α-cristobalite SiO2(101) with 4.9 single silanols per nm², Fe atom (in C8H17FeN2; bonded to 2 N, and to 2 O of the surface) of the adsorbed product of the step O-H* + Fe(iPr-amd)2 → O-Fe(iPr-amd)* + HiPr-amd (iPr-amd = N,N'-diisopropylacetamidinato), coverage 0.61 per nm² by HSE06 ΔSCF on r2SCAN+rVV10 geometries (remark: its lab check passed, but had no case like this; its calibration, in a metal, may not carry over; the product may have lower forms; less sure, as electrons probably drifted into a level that the hole pulls down; about the mean of a spin-split line; functionals disagree widely; less sure for a transition metal in a compound) -> Fe 2p3/2 core ionization energy (relative to the vacuum level of the surface with no adsorbate, calibrated using one experimental peak) 715.13 eV
Si-N cleavage reaction in silicon nitride wet etching by aqueous H$_2$PO$_4$⁻ (model cluster Si(OH)F$_2$-NHSiH$_3$), explicit solvation by 3 further H2O, 1 mol dm⁻³ etchant, by an associative mechanism by ωB97M-V/SMD//B3LYP-D4 (remark: this method missed its lab check) -> Gibbs energy ΔG of the post-reactive complex relative to the reactants at infinite separation (25 °C) -25.2 kJ mol⁻¹
bare Si(100)-p(2×2) buckled-dimer surface, etch step COF2(g) → COF (on 2 Si) + F (on 1 Si) (COF2 breaking its C-F bond), in-plane supercell area: 1.18 nm2 by RPBE//r2SCAN+rVV10 (remark: not checked against measurements; the path starts from an adduct; the saddle covers only a later part of the step) -> ΔE‡ relative to the adsorbed state 0.42 eV, transition-state energy relative to the separated reactants -0.35 eV
clean (110) face of TiO$_2$ in the rutile structure, Cl atom (in Cl3Si; bonded to Si; Cl-Si 2.01 Å; one of 2 alike) of the adsorbed product of the step Si2Cl6 → SiCl3* + SiCl3* (SiCl3 = trichlorosilyl), at a coverage of 0.87/nm² by HSE06 ΔSCF on r2SCAN+rVV10 geometries (remark: its lab check passed, but had no case like this; the product may have lower forms) -> Cl 2p3/2 core ionization energy (relative to the vacuum level of the surface with no adsorbate, calibrated using one experimental peak) 205.46 eV
HfZrO4 in Pc, La on Zr's site next to Sc on Hf's site, polar orthorhombic phase, Hf and Zr in alternate (001) planes, charge -1, spin 1/2, about C1 symmetry, nucleus: Sc with 7 O at 2.03 to 2.40 Å, part of the defect, 2.09 Å from the atom with the most spin by DD-PBE0 on HSE06 geometries (remark: this charge is never the stable one) -> local spin population from Voronoi analysis -0.010 electrons
diamond-cubic Ge in Fd-3m, C on Ge's site next to N on Ge's site, net spin 0 μB at charge -1 and 1 μB at charge -2, in a metastable form at charge -1 by HSE06 (remark: it has rearranged away from the named sites; one charge is never the lowest (negative U); depends on the cell's size; such barriers missed their lab check, and real ones can be far lower) -> classical electron capture barrier at charge -1 from the configuration coordinate diagram 0.16 eV, E$_b$ (Marcus), electron capture, q = -1 0.22 eV, Marcus barrier for hole capture in charge state -2 0.30 eV
hydroxylated β-Ga$_2$O$_3$(010) surface (5.8 terminal OH nm⁻², 5.8 bridging OH nm⁻²), reaction OH* + H2O2 → OOH* + H2O (surface group's replacement), 1.37 nm² simulation cell by r2SCAN+rVV10 -> zero-point vibrational contribution to the activation energy out of the adsorbed precursor state -0.09 eV, ZPE correction to the transition state energy, referenced to the separated reactants -0.02 eV, ΔZPE_ads before reaction 0.07 eV, ZPE correction to the reaction energy, separated reactants → separated products -0.04 eV
Ag at an Ru site in a-Ru$_{46}$W$_{28}$N$_{26}$, averaged over sites by RPBE on r2SCAN geometries (remark: not checked against measurements; a learned potential made the glass; only 1 site gave a value; sites were chosen for an easy hop of the host's atom) -> vacancy binding energy, E$_b$, with a neighbouring Ru vacancy (positive if attractive) 0.65 eV, hopping barrier to a neighbouring vacant Ru site 0.04 eV
amorphous In-Ga-Zn oxide (In:Ga:Zn = 4:1:1), O atom (neighbours In at 2.19 Å (which has 5 O), In at 2.25 Å (5 O), In at 2.29 Å (5 O), In at 2.32 Å (6 O); 1.68 Å from the defect) at an O vacancy (charge +2; the missing O was bonded to 4 In; nearest metals In at 2.0 Å, In at 2.3 Å, In at 2.5 Å, In at 2.6 Å and In at 3.1 Å) by r2SCAN ΔSCF (remark: not checked against measurements; a learned potential made the glass; includes a lasting rearrangement of the glass; without the cell's charged background, about 0.2 eV higher per unit of positive charge) -> O 1s binding energy relative to the average for oxygen in the defect-free film 0.12 eV
Si dangling bond (backed by two Si and one O) with added H near the interface of Al-doped HfO2/SiO2 on Si(001), 0.6 Å beneath the top (001) surface of Si in contact with SiO$_2$, interface 1 by HISS (remark: one site in one model; a lower structure may be missing; the same calculation in HSE06 missed its lab check) -> energy released on binding a free H atom, with the defect in charge state 0 both before and after 3.71 eV, binding energy E$_b$ with respect to a free H atom (E$_F$ at the Si VBM, E$_b$ > 0 if bound) 3.29 eV, dissociation energy to release a free H atom with the Fermi level at midgap of Si (positive if bound) 3.71 eV, H detachment energy to a free atom (electron chemical potential at the Si conduction band bottom, positive if bound) 3.71 eV
CuAl2 in I4/mcm, Ru-O pair (Ru on Cu's site and interstitial O), θ phase structure, 96-site supercell, 3.19 Å apart, sharing 2 host neighbours, O beside 4 Al by RPBE on rescaled r2SCAN geometries (remark: not checked against measurements; may not be converged with the k-mesh) -> binding energy (positive for attraction) 0.027 eV
Co in Fm$\bar{3}$m, #225, Mn-H pair (Mn on Co's site and interstitial H), cell with 108 lattice sites, defect–defect distance 3.05 Å, 3 bridging host atoms, H 6-fold coordinated to Co by r²SCAN -> atomic magnetic moment of manganese 3.46 μ_B, atomic magnetic moment of hydrogen 0.02 μ_B
Si$_{40}$O$_{70}$ model of amorphous SiOₓ with x = 1.75, one NH3 molecule, at one cell's bottleneck, in a ring of 10 Si and 9 O atoms, centred 1.86 Å from the nearest atom of the undisturbed glass, closest contact H to O 2.09 Å by transition-state theory on r2SCAN+rVV10 (remark: not checked against measurements; the glass is a bond-switching model; may hold only below about 10^3 Pa; a lower path may be missing; uncertain by an order of magnitude or more; a real film may be far more permeable) -> log₁₀ gas permeability in mol·m/(m²·s·Pa), that cell, dilute limit, 25 °C -25.8
4H-SiC(0001), with one H on each top Si atom, after replacing 12.2 H per nm² by Cl, 0.98 nm² cell by r2SCAN+rVV10 (remark: a rebuilt layer, which a real surface needn't reach; from a provisional projection; on the hexagonally stacked one of this polytype's two terraces) -> initial-state average ICOHP of the back bonds to C left unbroken, for surface Si that gains 1 added Cl neighbors -7.02 eV, post-modification mean ICOHP of surviving back bonds to C at surface Si bonded to 1 added Cl -7.03 eV
monoclinic ZrO$_2$ in P2$_1$/c, #14, substitutional La on the Zr site complexed with an O-site vacancy, charge -2, spin 1/2, on the O site with 3 Zr at a mean 2.09 Å, about C1 symmetry, nucleus: Zr with 7 O at 2.11 to 2.26 Å, 3.27 Å from the atom with the most spin by HSE06 (remark: hardly checked against measurements for such a metal; much of the isotropic part may be the PAW potential's error; the isotropic part is numerically unsure by about 3 MHz; the orbital term is left out, and may be large; the isotropic part lacks core polarization) -> ⁹¹Zr hyperfine interaction tensor eigenvalue closest to zero 14.3 MHz, ⁹¹Zr hyperfine interaction tensor eigenvalue of second-largest magnitude 30.8 MHz, ⁹¹Zr principal hyperfine coupling constant of largest magnitude 34.6 MHz
initially clean Rh(111) after adsorption of 4.0 Cl atoms per nm², in-plane supercell area: 0.75 nm2 by RPBE//r2SCAN+rVV10 (remark: r2SCAN+rVV10 missed its lab check on level shifts; r2SCAN+rVV10's magnetism here may be an artefact) -> Φ 4.88 eV, ΔΦ relative to the unmodified surface -0.11 eV
atomic Cl adsorbed on Al/Co-terminated CoAl(110) precovered with 3.3 CH$_3$CH(CH$_2$)CH$_3$ per nm², periodic surface cell of 0.91 square nanometres by rev-vdW-DF2 (remark: this method missed its lab check on clean surfaces) -> binding energy to the surface (negative if bound) -3.94 eV, shift in adsorption energy vs. the clean surface (positive if weaker) -0.13 eV
otherwise clean AlN(11$\bar{2}$0), reaction H2O(g) + Cl* → OH* + HCl(g) (exchange with a surface group; the molecule's H atom bonds to the surface group's Cl atom, and the rest of the molecule stays on the surface) at a surface Al atom, H on an adjacent N atom, 1.07 nm² surface cell by HSE06-D3(BJ)//r2SCAN+rVV10 (remark: not checked against measurements) -> adsorption energy E$_{ads}$ of the reactant (negative = exothermic) -2.04 eV, net energy change from isolated reactants to isolated products 0.52 eV
zinc-blende GaAs, substitutional Ag on the Ga site, charge -1, spin 1/2, about C1 symmetry, nucleus: As with 3 Ga at 2.42 to 2.44 Å and 1 Ag at 2.55 Å, with the most spin by DD-PBE0 on HSE06 geometries (remark: sensitive to the k-mesh; rough, as it's sensitive to the k-mesh) -> quadrupole coupling constant e²qQ/h of ⁷⁵As 26.9 MHz
the gas-phase reaction Al(iPr-amd)3 → Al(iPr-amd)2 + iPr-amd, iPr-amd: N,N'-diisopropylacetamidinato by a collision-limit estimate on PBE0-D3(BJ) (remark: not checked against measurements) -> log10 k$_∞$ (s⁻¹), upper bound, 300 °C -17.7
H_i defect in amorphous In-Ge oxide, cation ratio In:Ge = 5:1, N = 155 atoms, sample 4 by HSE06 + transition-state theory with r2SCAN prefactors (remark: a learned potential made the glass; the activation energy is too high, to judge by measurements on In-Ga-Zn oxides) -> E$_a$ from an Arrhenius fit of the defect diffusivity over 100–400 °C, charge state +1 1.11 eV, log10 of the pre-exponential factor of the diffusion coefficient in cm²/s, q = +1, from 100 to 400 °C -1.9
reactant complex of the gas-phase oxidative addition Ir(acac)(CO) + GeH4 → IrH(GeH3)(acac)(CO), singlet; acac: acetylacetonate by ωB97M-V//ωB97X-D3(BJ) (remark: not checked against measurements) -> relative enthalpy at 298 K (vs. separated reactants) -10.7 kJ mol⁻¹
cubic Y2O3 in Ia-3, Ge on Y's site next to Hf on Y's site, charge 0, on the Y site with 6 O at 2.28 Å and the Y site with 6 O at 2.25 to 2.33 Å by r²SCAN -> Bader charge on a single Y atom at 4.5 Å from the defect centre 2.20 e, Bader charge on a single Y atom at 4.6 Å from the defect centre 2.19 e, Bader charge on a single Y atom at 5.2 Å from the defect centre 2.20 e
parallel-plate capacitor of wurtzite-type Al$_{0.67}$Sc$_{0.33}$N(0001) with both Al(111) plates grounded, 8 cation planes thick, ordered alloy with zigzag chains of the rarer cation, fcc Al strained to fit the film, abrupt single-domain model, polarized from bottom to top, with one N vacancy in the layer of cation plane 4 from the bottom, one per 55 Å², neutral cell by r2SCAN+rVV10 (remark: not checked against measurements; an electrode reconstructed) -> post-relaxation distance from the vacant lattice site to the closest Sc 2.09 Å, post-relaxation distance from the vacant lattice site to the closest N 2.92 Å, post-relaxation distance from the vacant lattice site to the closest Al 1.89 Å